First-principles data

* hexagonal Laves phase Ir₂Mg: revTPSS net spin moment 0.00 Bohr magnetons per atom